CdS4SeZn4 (R3m) by Stillinger-Weber (force field) -> bulk modulus B_0 82 GPa
Ag2CuAl3 (Pm) by hybrid DFT (HSE06) -> bulk modulus B_0 94 GPa
GePb6Sn (P3m1) by hybrid DFT (HSE06) -> bulk modulus B_0 33 GPa
AsAu3H3La3Sb2 (R3) by DFT (PBEsol) -> bulk modulus B_0 83 GPa
YRhAuIn (Pmmm) by MACE-MPA-0 (machine-learned potential) (remark: doubtful: it relaxed to a cell whose proportions differ from the given one's by over 8%) -> bulk modulus B_0 91 GPa
CaGeO6Y2 (R-3) by DFT (PBEsol) -> bulk modulus B_0 120 GPa
CdMgO4V (Cm) by HSE12 -> bulk modulus B_0 135 GPa
B3CNb3Ta (Cm) by PET-OMat-S (machine-learned potential) -> bulk modulus B_0 276 GPa